{"compound": "monoclinic PdTa2S6", "space_group": "C2/m", "system": "neutral point defect V_S (site 1 of 3), pure-element reservoirs, 27-atom supercell", "method": "PET-OMAD-S (machine-learned potential)", "remark": "doubtful: it includes the strain energy of another functional's geometry", "formation energy E_f [eV]": 1.68}
{"compound": "MgCdZn4O6", "space_group": "Cm", "system": "neutral Zn vacancy (site 3 of 4), 36-atom cell, from the pure elements", "method": "PW91", "remark": "doubtful: it includes the strain energy of another functional's geometry", "formation energy E_f [eV]": 5.87}